Computed values

At the DFT (r2SCAN) level, a defect pair of a zirconium atom occupying a lanthanum lattice site and the oxygen self-interstitial in A-La2O3 (charge +2, at a 6-fold site of O, C1 symmetry, local vibrational mode: the only one found about its light atoms, mainly a stretch of O-O) (remark: its lab check passed, but had no case like this) shows an ω_harm of 1010 1/cm, a harmonic wavenumber after ¹⁶O → ¹⁸O isotopic substitution of the defect's oxygen of 983 1/cm and a harmonic wavenumber ν̃ with oxygen-18 substituted for one oxygen-16 atom at a distance of 1.37 Å from the defect's oxygen of 981 1/cm.

At the HSE06 at r2SCAN's lattice level, N on O's site next to a vacancy of La in rhombohedral LaAlO3 (space group R-3c) (charge +1, C1 symmetry, local vibrational mode: the 2nd highest of 2 found about its light atoms, an asymmetric O-N-O stretch) (remark: its lab check passed, but had no case like this) shows an ω_harm of 965 1/cm.

At the rev-vdW-DF2 level, the band of the Si-O stretch of O bonded to Ga and Si (one mode per cell) at the reacting site after the step O-H* + Si2Cl6 → O-Si(SiCl3)Cl2* + HCl (SiCl3 = trichlorosilyl) on a-InGaZnO4 surface at a coverage of 6.9 OH/nm² (1.2 nm² cell) (remark: such values missed their lab check in r2SCAN+rVV10; one small patch, and a learned potential made the glass; the product may have lower forms) shows a harmonic vibrational wavenumber ν̃ of 1001 1/cm.

At the DFT-PBEsol level, the band of the Si-Cl stretch of Cl bonded to Si (mixed with the Ru-Si stretch of Si bonded to three Cl and Ru; one mode per cell) at the reacting site after the step SiCl4 → SiCl3* + Cl* on pristine Ru(0001) slab (1.0 nm² cell) (remark: such values missed their lab check in r2SCAN+rVV10; the product may have lower forms) shows a harmonic vibrational wavenumber ν̃ of 546 1/cm.

According to r2SCAN+rVV10, the band of the Hf-N stretch of N bonded to two C and Hf (mixed with the rock of CH3 bonded to C; the higher in wavenumber of 2 such; one mode per cell) at the reacting site before the step O-H* + O-Hf(NEtMe)3* → (O)2Hf(NEtMe)2* + HNEtMe (earlier: Hf(NEtMe)4 binds at O-H and loses NEtMe as HNEtMe) on amorphous SiO2 with 4.1 OH per nm² (1.5 nm² cell) (remark: such values missed their lab check in r2SCAN+rVV10; one small patch, and a learned potential made the glass) has a harmonic vibrational wavenumber ν̃ of 584 1/cm and a harmonic frequency of the deuterated isotopologue (D replacing H) of 507 1/cm.

According to DFT (r2SCAN), a defect pair of a boron atom occupying a gallium lattice site and a manganese atom occupying a gallium lattice site in wurtzite GaN (charge 0, C1 symmetry, local vibrational mode: the 6th highest of 9, in a phonon gap) (remark: its lab check passed, but had no case like this) has an ω_harm of 465 1/cm and an ω_harm (defect B: ¹¹B → ¹⁰B) of 469 1/cm.

At the rev-vdW-DF2 level, the band of the torsion of CH3 bonded to N (mixed with the skeletal bend at Hf bonded to Ge and three N; Hf-N stretch of N bonded to two C and Hf; 5 modes per cell) at the reacting site after the step Ge-H* + Hf(NMe2)4 → Ge-Hf(NMe2)3* + HNMe2 on (111) face of germanium with one hydrogen atom chemisorbed on each outermost atom (1.2 nm² cell) (remark: the product may have lower forms) shows an intensity-weighted mean harmonic frequency of 324 1/cm.

According to DFT-PBEsol, the band of the rock of CH3 bonded to N (mixed with the rock of CH3 bonded to C; the higher in wavenumber of 2 such; 2 modes per cell) at the reacting site before the step N-Hf(NH2)(NEtMe)2* + NH3 → N-Hf(NH2)2(NEtMe)* + HNEtMe (earlier: Hf(NEtMe)4 binds at N-H and loses NEtMe as HNEtMe, then NH3 replaces the grafted group's NEtMe with NH2, releasing HNEtMe) on β-Si3N4(0001) with 6.0 NH2 and 6.0 NH per nm² (1.5 nm² cell) (remark: such values missed their lab check in r2SCAN+rVV10) has an intensity-weighted mean harmonic frequency of 1199 1/cm.

According to RPBE at r2SCAN's lattice, Mg on Hf's site next to Si on Hf's site in HfO2 (space group Pca21) (charge -3, C1 symmetry, local vibrational mode: the highest of 2, mainly a stretch of O-Si) (remark: its lab check passed, but had no case like this) has an ω_harm of 793 1/cm.

At the DFT-PBEsol level, the band of the Si-H stretch of SiH bonded to three Si (one mode per cell) at the reacting site after the step H2O(g) → OH* + H* (at the two atoms of one dimer (bare Si and bare Ge)) on (2×1) Si(001) with H termination everywhere else (2.4 nm² cell) (remark: the product may have lower forms) shows a harmonic vibrational wavenumber ν̃ of 2077 1/cm.

According to DFT-PBEsol, the band of the antisymmetric deformation of CH3 bonded to three Mo (mixed with the umbrella of CH3 bonded to three Mo; the lower in wavenumber of 2 such; one mode per cell) at the reacting site before the step Me* → CH2* + H* (earlier: Me is adsorbed alone) on pristine Mo(110) slab (1.1 nm² cell) (remark: such values missed their lab check in r2SCAN+rVV10) has a harmonic vibrational wavenumber ν̃ of 1231 1/cm.

According to RPBE at r2SCAN's lattice, a defect pair of a carbon atom occupying a phosphorus lattice site and a carbon atom occupying a phosphorus lattice site in cubic InP (space group F-43m) (charge +2, Cs symmetry, local vibrational mode: the highest of 5, mainly a stretch of C-C) has a harmonic vibrational frequency (64-site supercell, single k-point) of 1829 1/cm.